DFT results

Calculations on the point defect Ni(i) in aluminum nitride (charge state 0, defect concentration 1×10²⁰ cm⁻³, T = 300 K, within the RTA) with r2SCAN + T-matrix and Boltzmann transport (remark: this method missed its lab check) yield a phonon frequency f_50 at 50% of the accumulated κph of 3.4 THz and a phonon mean free path at 50% cumulative thermal conductivity of 240 nm.

Calculations on interstitial Cu in 3C-SiC [F-43m] (charge +1, no free-carrier scattering, 1e20 defects/cm³, 300 K, relaxation-time approximation) with HSE06 (partly with r2SCAN force constants) + T-matrix and Boltzmann transport (remark: the same calculation in r2SCAN missed its lab check on dopants that give free carriers; the defect's scattering is probably a little low; may not be converged in the phonon mesh) yield a phonon frequency f_50 at 50% of the accumulated κph of 2.6 THz and a phonon mean free path at 50% cumulative thermal conductivity of 1200 nm.

Calculations on the point defect Al(i) in cubic boron nitride (charge state +3, free-carrier scattering neglected, defect concentration 1 × 10²⁰ cm⁻³, T = 300 K, RTA) with HSE06 (partly with r2SCAN force constants) + T-matrix and Boltzmann transport (remark: the same calculation in r2SCAN missed its lab check on dopants that give free carriers; the defect's scattering is probably a little low) yield a phonon frequency f_50 at 50% of the accumulated κph of 4.8 THz and a phonon mean free path at 50% cumulative thermal conductivity of 980 nm.

Calculations on the point defect Be(Si) in beta-silicon nitride [P63/m] (charge state -2, free-carrier scattering neglected, defect concentration 1 × 10²⁰ cm⁻³, T = 300 K, RTA) with HSE06 (partly with r2SCAN force constants) + T-matrix and Boltzmann transport (remark: the same calculation in r2SCAN missed its lab check on dopants that give free carriers; the defect's scattering is probably a little low; the change in the bonds probably reaches beyond the atoms calculated; this method makes the pure crystal's conductivity far too high) yield a phonon frequency f_50 at 50% of the accumulated κph of 4.3 THz and a phonon mean free path at 50% cumulative thermal conductivity of 320 nm.